{"formula": "β-gallia", "sg": "C2/m, #12", "case": "pair made of a Zr-for-Ga substitution and a Li-for-Ga substitution, charge +1, spin 1, on the Ga site with 4 O at a mean 1.84 Å and the Ga site with 6 O at a mean 2.00 Å, about C1 symmetry, nucleus: Zr with 6 O at 2.03 to 2.17 Å, part of the defect, 4.85 Å from the atom with the most spin", "xc": "PBEsol on HSE06 geometries", "remark": "the isotropic part lacks core polarization", "axial hyperfine parameter b of ⁹¹Zr (defined by A∥ = a + 2b) [MHz]": -0.05}
{"formula": "monoclinic ZrO2", "sg": "P21/c", "case": "Bi on Zr's site, charge 0, spin 1/2, about C1 symmetry, nucleus: Zr with 7 O at 2.05 to 2.28 Å, 3.95 Å from the atom with the most spin", "xc": "PBEsol on HSE06 geometries", "remark": "this charge is never the stable one; the isotropic part lacks core polarization", "axial hyperfine parameter b of ⁹¹Zr (defined by A∥ = a + 2b) [MHz]": -1.25}
{"formula": "HfZrO4 (hafnium zirconate)", "sg": "Pc, #7", "case": "pair made of a La-for-Hf substitution and an Al-for-Hf substitution, polar orthorhombic phase, Hf and Zr in alternate (001) planes, charge -1, spin 1/2, about C1 symmetry, nucleus: Zr with 7 O at 2.02 to 2.28 Å, 2.28 Å from the atom with the most spin", "xc": "HSE", "remark": "this charge is never the stable one; the isotropic part lacks core polarization", "axial hyperfine parameter b of ⁹¹Zr (defined by A∥ = a + 2b) [MHz]": 0.34}